compound & system & method & nearest-neighbour O_ads–Ir_surf distance [Å] & longest oxygen-carbon bond length in the adsorbate [Å] \\
\hline
CO2 adsorbed on the Ir(111) surface precovered with 13.6 × 10^14 F atoms/cm² & lateral cell area: 1.03 nm² & rev-vdW-DF2 & 2.14 & 1.19 \\